- V8Zn in I4/mmm: PBEsol density of electronic states g(E) within roughly 0.4 eV on either side of the Fermi level 1.234 states/eV per atom
- Pd7ZnSb2As2 in I4/mmm, (100) face, 8.0 Å thick film: HSE06 (remark: doubtful: it includes the strain energy of another functional's geometry) surface energy 0.83 J/m²
- CaCu2Al2 in P4/nmm, (100) surface, 4.1 Å film: r²SCAN work function 3.57 eV
- ordered PbS0.5Te0.5 in R3m: HISS calculated bandgap energy 1.54 eV
- Pt5Sn in Cmmm: PET-OMAD-S (machine-learned potential) compression modulus 229 GPa
- Pt2Cu3Zn3 intermetallic in Pmmm, neutral missing Cu atom (next to 2 Cu, 4 Pt and 6 Zn), 32-atom supercell: PBEsol density of electronic states g(E) within roughly 0.4 eV on either side of the Fermi level 0.295 states/eV per atom
- CdGaSbTe in R3m, (11-20) surface, 6.6 Å film: r²SCAN+D3(BJ) electron affinity χ 4.36 eV
- Cu3SbTeS3 in Cm: PBEsol V/N 20.9 Å^3/atom
- Ti3Ir intermetallic in Fm-3m: rev-vdW-DF2 density of electronic states g(E) within roughly 0.2 eV on either side of the Fermi level 1.532 states/eV per atom, average Fermi velocity 3.147 10⁵ m/s
- IrNiCuAl intermetallic in F-43m: PBEsol (remark: without LO-TO splitting) highest Γ-point phonon frequency 324 cm^-1
- scheelite-type lutetium vanadate in I41/a, (101) face, 4.5 Å thick film: r²SCAN+rVV10 electron affinity χ 3.57 eV
- Hf4FeGa intermetallic in P4/mcc, Ga-site Sn, 1/4 substitution: r²SCAN energy of substitution 0.24 eV
- YGe2NbO6 in Amm2, (010) face, 9.3 Å thick film: PBEsol electron affinity χ 3.54 eV
- rock-salt neptunium monoantimonide: r²SCAN net magnetization 1.99 μB/atom
- magnesium cadmium zinc selenide MgCd2Zn2Se5 in R3m, (11-20) face, 4.1 Å thick film: optPBE-vdW electron affinity χ 3.87 eV
- ruthenium nickel boride Ru2NiB2 in P4/mbm: optB86b-vdW density of electronic states g(E) within roughly 0.4 eV on either side of the Fermi level 0.656 states/eV per atom